Computed values

1. MgHg2ZnTe4 (R3m, #160), R3m-type order, 10% pairs of dissimilar atoms: r2SCAN energy relative to the R3m order with 40% unlike pairs -2.127 meV/atom
2. BaSrLa2N2O2 (R3m), R3m order with 10% unlike pairs: r2SCAN energy relative to the R3m order with 40% unlike pairs 47.14 meV/atom